Relaxed structures from a DFT study of a free-standing 1.89 nm thick (110) film of HfSi2 (Cmcm); 32 atomic layers, both faces Si-terminated and cut 0.38 Å above the next Si layer

They can include metastable forms, forms that only their symmetry keeps from distorting, and reference structures, such as a clean host or a free molecule. Many lattices were held, and may come from another functional.

A film (10 Hf and 22 Si atoms), relaxed in PBEsol:
32
Lattice="3.6376 0 0 0 7.5188 0 0 0 33.1" pbc="T T F"
Si 2.728 4.004 7.512
Si 0.909 2.559 7.803
Si 2.728 0.035 8.694
Hf 0.909 5.418 9.092
Hf 2.728 2.487 9.925
Si 0.909 0.405 10.335
Si 2.728 5.266 11.018
Si 0.909 3.72 11.424
Si 2.728 0.864 12.159
Hf 0.909 6.337 12.676
Hf 2.728 3.37 13.387
Si 0.909 1.314 13.892
Si 2.728 6.06 14.601
Si 0.909 4.53 14.976
Si 2.728 1.761 15.667
Hf 0.909 7.23 16.183
Hf 2.728 4.247 16.917
Si 0.909 2.198 17.433
Si 2.728 6.948 18.124
Si 0.909 5.418 18.499
Si 2.728 2.645 19.208
Hf 0.909 0.589 19.713
Hf 2.728 5.141 20.424
Si 0.909 3.095 20.941
Si 2.728 0.239 21.676
Si 0.909 6.211 22.082
Si 2.728 3.554 22.765
Hf 0.909 1.472 23.175
Hf 2.728 6.059 24.008
Si 0.909 3.924 24.406
Si 2.728 1.4 25.297
Si 0.909 7.474 25.588

A film (10 Hf and 22 Si atoms), relaxed in r2SCAN:
32
Lattice="3.6376 0 0 0 7.5188 0 0 0 33.1" pbc="T T F"
Si 2.728 4.039 7.427
Si 0.909 2.648 7.724
Si 2.728 0.024 8.674
Hf 0.909 5.428 9.057
Hf 2.728 2.475 9.862
Si 0.909 0.394 10.294
Si 2.728 5.228 10.995
Si 0.909 3.716 11.382
Si 2.728 0.867 12.133
Hf 0.909 6.338 12.651
Hf 2.728 3.361 13.365
Si 0.909 1.307 13.875
Si 2.728 6.04 14.591
Si 0.909 4.542 14.962
Si 2.728 1.764 15.663
Hf 0.909 7.235 16.178
Hf 2.728 4.242 16.922
Si 0.909 2.194 17.437
Si 2.728 6.936 18.138
Si 0.909 5.438 18.509
Si 2.728 2.651 19.225
Hf 0.909 0.598 19.735
Hf 2.728 5.139 20.449
Si 0.909 3.092 20.967
Si 2.728 0.243 21.718
Si 0.909 6.25 22.105
Si 2.728 3.565 22.806
Hf 0.909 1.483 23.238
Hf 2.728 6.05 24.043
Si 0.909 3.935 24.426
Si 2.728 1.311 25.376
Si 0.909 7.439 25.673
